gaseous [(InBr3)2]⁻, doublet, anion of: indium tribromide dimer by ωB97X-D3(BJ) => In-In distance 3.866 Å, shortest In-Br distance 2.463 Å